We ran PET-OMAD-S (machine-learned potential) on tetragonal V4GaB (No. 124) and found that its bulk elastic modulus is 188 GPa.